PBEsol run on Ru3Ni3Ge2Si2 in No. 8, in the Co3Ni3Ge2Si2 lattice finished: electronic density of states near the Fermi level (within about 0.2 eV) = 0.607 states/eV per atom